Computed values

a free-standing (112) film of 8 cation layers cut from tetragonal (P42/nmc) Hf0.5Zr0.5O2, indexed on a 3.6 × 3.6 × 5.2 Å cell, Hf and Zr in alternate planes, with 3 × (O replaced by 2 F) on each face per 37 Å² cell by PBEsol on r2SCAN+rVV10 geometries (remark: not checked against measurements) -> parent-crystal ΔE vs. bulk monoclinic (P21/c) 106.6 meV per cation
free-standing rhombohedral (R3) HfO$_{2}$(111) slab with 5 cation layers, indexed on a 5.1 × 5.1 × 5.1 Å cell, with 1 × (OH⁻ added on the positive face and H⁺ added on the negative face) per 44 Å² cell, faces named by its polarization as cut by PBEsol on r2SCAN+rVV10 geometries (remark: not checked against measurements) -> parent-crystal ΔE vs. bulk monoclinic (P21/c) 192.5 meV per cation
Pbcn ZrO$_{2}$ (100) slab in vacuum (8 cation layers), indexed on a 5.0 × 5.6 × 5.2 Å cell, bare by LDA on r2SCAN+rVV10 geometries (remark: not checked against measurements) -> parent-crystal ΔE vs. bulk monoclinic (P21/c) 198.1 meV per cation